DFT results

AgRu2(P2O7)2 (space group P-1) / DFT (r2SCAN) / magnetic moment 0.14 μB per atom
silver plutonium chloride (Ag3PuCl8) (space group C2/m, no. 12) / r2SCAN+rVV10 / magnetic moment 0.25 μB per atom